GGA-PBE predicts that Cu substituting for Cd (site 3 of 3) in Cd3ZnSeTe3 (R3m) (1 in 12) (remark: doubtful: the moment doesn't fit the electron count, so bands are partly filled on this k-mesh) has a net spin moment of the cell of 0.554 μB and a largest spin moment on one atom of 0.102 μB.
GGA-PBE predicts that a S-on-Sb substitution in Al₃As₂InSb₂ (C2) (site fraction 1/8) (remark: doubtful) has a net spin moment of the cell of 0.322 μB and a largest spin moment on one atom of 0.021 μB.
GLLB-SC predicts that TiO2-II (Pbcn) has a calculated smallest direct gap of 4.816 eV. Experiment gives TiO2 (anatase, I41/amd) a smallest direct gap of 3.5 eV.
GGA-PBEsol predicts that a film, in (001) orientation, of CaSi (thickness ≈ 10 Å, Ba substituted for the outermost Ca) (remark: doubtful) has a density of states within about 0.2 eV of the Fermi level of 0.341 states/eV per atom.
HSE06@PBE predicts that a (110)-oriented surface of chalcopyrite AgGaS₂ (8.0 Å thick) has an electron affinity of 3.91 eV.
r²SCAN predicts that a neutral B-site vacancy (3-fold site) in B₂NP (P3m1) (36-atom supercell, referenced to the pure elements) (remark: doubtful) has a defect formation energy of 0.51 eV.
r²SCAN gives a Cd-on-Al substitution (next to 8 Al, 2 Ti and 2 W) in Al₆TiW (C2/m) (site fraction 1/18) a lattice constant a of 9.246 Å, a lattice constant b of 3.803 Å, a lattice constant c of 7.679 Å, a mean distance from the doped site to its 12 nearest neighbours of 2.832 Å and a change in volume per atom of 1.764 %.
GGA-PBE predicts that Al₃As₂GaN₂ (Cmm2) has an energy of formation of -0.44 eV/atom.
LAK predicts that Lu₂NbO₈Ta (P2) has a calculated band gap of 4.11 eV.
LDA predicts that a two-dimensional structure of MoSSe₃W (Pmn2₁) (layer count 3) has a calculated band gap of 0.76 eV.
GGA-PBEsol gives a (100)-oriented surface of Cu₂Pd₅ (C2/m) (5.5 Å thick) (remark: doubtful: it includes the strain energy of another functional's geometry) a surface energy of 1.89 J/m2.
GGA-PBE gives a (110)-oriented surface of FeMnNi₂ (Pmmm) (4.2 Å thick) a work function of 4.51 eV.